{"formula": "AlInNSb", "sg": "R3m", "xc": "DFT-LDA", "formation energy [eV per atom]": -0.09}
{"formula": "AlCaAs", "sg": "P3m1", "xc": "PET-MAD-S 1.6 (machine-learned potential)", "formation energy [eV per atom]": -0.73}
{"formula": "CuCrTiS4", "sg": "Imma", "xc": "MACE-MPA-0 (machine-learned potential)", "formation energy [eV per atom]": -0.91}
{"formula": "PtZrSb2Br2", "sg": "Pm", "case": "isolated sheet, 1 ML", "xc": "rVV10", "remark": "doubtful: the cells may differ in a second way, such as a distortion that only some of them made, so their differences needn't come from the stated change", "formation energy [eV per atom]": -0.60}
{"formula": "t-HfO2", "xc": "RPBE", "remark": "doubtful: it includes the strain energy of another functional's geometry", "formation energy [eV per atom]": -3.30, "observed": "HfO2 (phase not stated): formation enthalpy = -271.5 kcal/mol (298 K)"}
{"formula": "Al5BO", "sg": "C2", "xc": "MACE-MPA-0 (machine-learned potential)", "formation energy [eV per atom]": -0.43}
{"formula": "Mo2Pt4NiSi5", "sg": "Pm", "xc": "AM05", "remark": "doubtful: it includes the strain energy of another functional's geometry", "formation energy [eV per atom]": -0.54}
{"formula": "Pb3CdTe4", "sg": "R-3m", "xc": "DFT (PBE)", "remark": "doubtful: it includes the strain energy of another functional's geometry", "formation energy [eV per atom]": -0.44}
{"formula": "YLaO2I2", "sg": "Imma", "xc": "optB88-vdW", "remark": "doubtful: it includes the strain energy of another functional's geometry", "formation energy [eV per atom]": -3.22}
{"formula": "NiVTe4", "sg": "P21/m", "xc": "DFT (PBE)", "remark": "doubtful: it includes the strain energy of another functional's geometry", "formation energy [eV per atom]": -0.26}
{"formula": "La3Pb7", "sg": "Cmmm", "xc": "DFT (PBEsol)", "formation energy [eV per atom]": -0.54}
{"formula": "AlScO3", "sg": "R3c", "xc": "DFT-LDA", "formation energy [eV per atom]": -3.65}